## Cs5Br4Cl in Immm
r²SCAN+rVV10 results
hole effective mass along the b axis: 1.1 m_e
m*$_{h}$,a: 18 m_e
effective mass of holes in the c direction: 27 m_e

## Cs$_{2}$TiO$_{2}$S in #63
r²SCAN results
hole effective mass along the b axis: 0.96 m_e
effective mass of holes in the c direction: 1.4 m_e
m*$_{h}$,a: 4.4 m_e

## CuPCl in #166
r²SCAN+rVV10 results
valence-band hole effective mass within the ab plane: 3.7 m_e
effective mass of holes in the c direction: 0.61 m_e

## Mg$_{2}$ZnBN$_{3}$ in #194
r²SCAN results
valence-band hole effective mass within the ab plane: 0.54 m_e